We ran r2SCAN on a Ba substitutional on Y (site 1 of 2) in Y$_6$PAs$_5$ (space group C2/m) (1 out of 18) and found that its unit cell dimension a is 7.167 Å, its unit-cell parameter b is 12.41 Å, its c-axis length is 7.157 Å, its mean dopant–neighbour distance over the 6 closest atoms is 3.077 Å and its relative variation of the volume per atom is 2.461 %.